Q: What does a learned potential, quasi-harmonic to first order, on a structure that the potential relaxed and DFT didn't give for Zr3B4C (R-3m)?
A: The average linear thermal expansion coefficient at 300 K (machine-learning potential) is 5.0 ×10⁻⁶ K⁻¹, the average linear CTE (300–1000 K, MLIP) is 6.5 ×10⁻⁶ K⁻¹, the average Grüneisen parameter at 300 K from a machine-learning potential is 1.41, the thermal pressure coefficient at 300 K from a machine-learning potential is 3.60 MPa/K, the linear thermal expansion coefficient along the a axis at 300 K from a machine-learning potential is 4.6 ×10⁻⁶ K⁻¹ and the α_b (300 K, MLIP) is 4.6 ×10⁻⁶ K⁻¹.